Relaxed structures from a DFT study of the etch step *Sn + *OH + HF(g) + HF(g) → *Sn-F + HF(g) + H2O(g) (HF turning OH into H2O, with a second HF as the proton's relay) on hydroxylated rutile SnO2(110), with 4.7 terminal OH and 4.7 bridging OH per nm²

They can include metastable forms, forms that only their symmetry keeps from distorting, and reference structures, such as a clean host or a free molecule. Many lattices were held, and may come from another functional. Learned potentials proposed many of the starting structures, and made any amorphous part.

A slab (1 F, 23 H, 107 O and 48 Sn atoms), relaxed in r2SCAN+rVV10 with the first 90 atoms held:
179
Lattice="11.7086 0 0 4.0184 10.9974 0 0 0 30" pbc="T T F"
H 0.828 0.143 6.003
H 3.453 1.976 6.006
H 6.062 3.806 6
H 8.692 5.643 6.003
H 11.317 7.475 6.007
H 13.927 9.304 6.001
O 2.922 1.295 6.444
O 5.537 3.125 6.444
O 8.164 4.962 6.444
O 10.786 6.794 6.445
O 13.402 8.622 6.445
O 4.319 10.459 6.444
H 6.565 1.755 6.693
H 9.187 3.588 6.692
H 11.807 5.422 6.694
H 2.718 7.256 6.695
H 5.341 9.089 6.694
H 7.963 10.921 6.693
O 7.095 1.01 7.107
O 9.716 2.843 7.107
O 12.337 4.676 7.109
O 3.249 6.51 7.108
O 5.871 8.343 7.108
O 8.492 10.176 7.108
O 9.669 0.12 8.24
O 12.29 1.953 8.241
O 3.202 3.786 8.242
O 5.824 5.619 8.24
O 8.445 7.452 8.241
O 11.066 9.284 8.242
Sn 2.659 1.777 8.392
Sn 5.279 3.61 8.392
Sn 7.901 5.443 8.391
Sn 10.522 7.275 8.392
Sn 13.143 9.109 8.392
Sn 4.056 10.942 8.392
Sn 8.5 1.793 8.464
Sn 11.122 3.626 8.466
Sn 2.034 5.459 8.466
Sn 4.655 7.292 8.465
Sn 7.277 9.125 8.466
Sn 9.898 10.958 8.466
O 4.719 1.633 8.638
O 7.339 3.466 8.635
O 9.961 5.299 8.638
O 12.582 7.132 8.639
O 3.494 8.965 8.635
O 6.116 10.798 8.637
O 7.262 0.776 9.745
O 9.883 2.609 9.745
O 12.504 4.442 9.746
O 3.417 6.274 9.745
O 6.038 8.107 9.745
O 8.659 9.94 9.746
O 11.658 0.071 10.449
O 2.571 1.904 10.45
O 5.192 3.738 10.449
O 7.813 5.571 10.449
O 10.434 7.403 10.45
O 13.055 9.236 10.45
Sn 1.314 0.911 11.747
O 5.114 1.058 11.712
Sn 3.936 2.744 11.747
O 7.735 2.891 11.712
Sn 6.556 4.577 11.747
O 10.356 4.724 11.713
Sn 9.178 6.41 11.747
O 12.977 6.557 11.713
Sn 11.799 8.243 11.747
O 3.89 8.39 11.713
Sn 14.42 10.076 11.748
O 6.511 10.223 11.714
Sn 7.173 0.905 11.802
Sn 9.794 2.737 11.802
Sn 12.415 4.57 11.802
Sn 3.328 6.403 11.802
Sn 5.949 8.236 11.802
Sn 8.57 10.069 11.803
O 9.226 0.759 11.857
O 11.847 2.592 11.857
O 2.76 4.425 11.857
O 5.381 6.258 11.858
O 8.002 8.091 11.858
O 10.623 9.924 11.857
O 2.657 1.782 13.054
O 5.278 3.615 13.054
O 7.899 5.448 13.054
O 10.52 7.281 13.055
O 13.141 9.114 13.055
O 4.054 10.947 13.054
O 7.12 0.978 13.852
O 9.744 2.812 13.853
O 12.364 4.644 13.854
O 3.275 6.477 13.853
O 5.9 8.31 13.854
O 8.517 10.141 13.856
O 9.64 0.164 15.045
O 12.264 1.997 15.05
O 3.177 3.829 15.048
O 5.796 5.66 15.05
O 11.039 9.328 15.046
Sn 11.694 0.02 15.107
Sn 2.609 1.851 15.106
Sn 5.229 3.683 15.108
Sn 7.849 5.52 15.105
Sn 10.473 7.35 15.108
O 8.42 7.498 15.051
Sn 13.092 9.183 15.107
Sn 5.844 0.009 15.163
O 4.668 1.697 15.205
Sn 8.466 1.846 15.16
O 7.288 3.531 15.202
Sn 11.088 3.679 15.166
O 9.909 5.364 15.202
Sn 13.709 5.51 15.166
O 12.532 7.196 15.203
Sn 4.62 7.343 15.162
O 3.442 9.029 15.204
Sn 7.243 9.179 15.174
O 6.062 10.862 15.2
O 7.213 0.843 16.459
O 9.835 2.675 16.464
O 12.458 4.511 16.467
O 3.371 6.341 16.466
O 5.991 8.168 16.462
O 8.612 10.023 16.48
O 11.597 0.153 17.169
O 2.528 1.975 17.169
O 5.138 3.804 17.177
O 7.763 5.648 17.165
O 10.384 7.486 17.17
O 12.997 9.319 17.171
O 6.453 10.277 18.245
O 5.086 1.126 18.336
O 7.685 2.948 18.263
O 10.305 4.784 18.269
O 12.929 6.618 18.276
O 3.841 8.447 18.27
Sn 6.529 4.624 18.448
Sn 1.284 0.956 18.454
Sn 7.133 0.967 18.512
Sn 3.898 2.789 18.465
Sn 9.745 2.808 18.525
Sn 12.364 4.642 18.529
Sn 3.279 6.472 18.528
Sn 9.148 6.46 18.454
Sn 5.901 8.305 18.52
Sn 11.767 8.293 18.462
Sn 14.39 10.12 18.456
Sn 8.517 10.143 18.553
O 9.197 0.798 18.696
O 11.822 2.632 18.68
O 2.733 4.465 18.691
O 5.357 6.295 18.683
O 7.976 8.128 18.681
O 10.6 9.973 18.699
O 2.689 1.73 19.814
O 5.302 3.595 19.828
O 7.932 5.401 19.812
O 10.554 7.236 19.815
O 13.18 9.07 19.818
O 4.087 10.902 19.815
H 3.216 0.961 20.226
H 8.465 4.654 20.226
H 11.088 6.484 20.227
H 13.713 8.32 20.23
H 4.62 10.151 20.226
H 5.809 2.876 20.275
F 6.945 1.46 20.431
O 9.494 3.306 20.477
O 12.091 5.132 20.48
O 3.02 6.967 20.48
O 5.633 8.798 20.473
O 8.138 10.6 20.48
H 9.002 2.612 20.938
H 11.554 4.454 20.916
H 2.497 6.286 20.929
H 5.108 8.116 20.919
H 7.558 9.922 20.863
